{"formula": "ordered LuSe0.75S0.25", "sg": "Pm-3m", "case": "neutral Lu monovacancy (next to 2 S and 4 Se), calculated in a cell of 32 atoms", "xc": "hybrid DFT (HSE06)", "density of states within about 0.4 eV of the Fermi energy [states/eV per atom]": 0.370}
{"formula": "ordered Ta0.125Nb0.875", "sg": "I4/mmm", "xc": "GAM", "density of states within about 0.4 eV of the Fermi energy [states/eV per atom]": 1.442}
{"formula": "Cu8Al3", "sg": "C2/m", "xc": "r²SCAN+D3(BJ)", "density of states within about 0.4 eV of the Fermi energy [states/eV per atom]": 0.264}
{"formula": "La2Pd5Zn2", "sg": "P4/mmm", "case": "substitutional Sr impurity at the La site (16-fold site), site fraction 1/8", "xc": "r²SCAN+SOC", "density of states within about 0.4 eV of the Fermi energy [states/eV per atom]": 0.394}
{"formula": "Ba2Au4ZnGa3", "sg": "C222", "case": "Si substituting for Ga (4-fold site), 1 in 9", "xc": "DFT-PBEsol", "density of states within about 0.4 eV of the Fermi energy [states/eV per atom]": 0.495}
{"formula": "theta-Al2Cu", "sg": "I4/mcm", "xc": "v2-sregTM", "density of states within about 0.4 eV of the Fermi energy [states/eV per atom]": 0.340}
{"formula": "Y3Sb2S", "sg": "P-3m1", "case": "substitutional Sn impurity at the Sb site, site fraction 1/8", "xc": "DFT (LDA)", "density of states within about 0.4 eV of the Fermi energy [states/eV per atom]": 0.295}
{"formula": "AuAg2In", "sg": "P-3m1", "case": "neutral Au monovacancy, calculated in a cell of 36 atoms", "xc": "hybrid DFT (HSE06)", "remark": "doubtful", "density of states within about 0.4 eV of the Fermi energy [states/eV per atom]": 0.240}
{"formula": "Ni3AuC", "sg": "Pm-3m", "case": "neutral Ni-on-C antisite, 35-atom cell", "xc": "DFT (r2SCAN)", "density of states within about 0.4 eV of the Fermi energy [states/eV per atom]": 0.737, "spin polarization near E_F [%]": -5.37, "net spin magnetisation per cell [μB]": 0.819, "maximum local spin moment [μB]": 0.379}
{"formula": "YNi3Cu9", "sg": "P-1", "xc": "DFT (LDA)", "density of states within about 0.4 eV of the Fermi energy [states/eV per atom]": 0.525}
{"formula": "delta-Al3Ni2", "case": "substitutional As impurity at the Ni site, site fraction 1/18", "xc": "hybrid DFT (HSE06)", "density of states within about 0.4 eV of the Fermi energy [states/eV per atom]": 0.180}
{"formula": "Y2Pt", "sg": "Pnma", "case": "substitutional Au impurity at the Pt site, site fraction 1/8", "xc": "DFT (LDA)", "density of states within about 0.4 eV of the Fermi energy [states/eV per atom]": 0.947}
{"formula": "Y2IrRh", "sg": "P4/mmm", "case": "substitutional Au impurity at the Rh site, site fraction 1/8", "xc": "r²SCAN+rVV10", "density of states within about 0.4 eV of the Fermi energy [states/eV per atom]": 0.418}
{"formula": "ScZr4Se8", "sg": "R-3m", "case": "neutral Zr monovacancy (site 1 of 2), calculated in a cell of 26 atoms", "xc": "DFT (r2SCAN)", "density of states within about 0.4 eV of the Fermi energy [states/eV per atom]": 0.208}
{"formula": "MgTa2Pd9", "sg": "P4/mmm", "case": "neutral N interstitial, 24-atom cell", "xc": "DFT (r2SCAN)", "density of states within about 0.4 eV of the Fermi energy [states/eV per atom]": 0.299}
{"formula": "La2Ni2GeAs", "sg": "P-6m2", "xc": "HSEsol", "density of states within about 0.4 eV of the Fermi energy [states/eV per atom]": 0.405}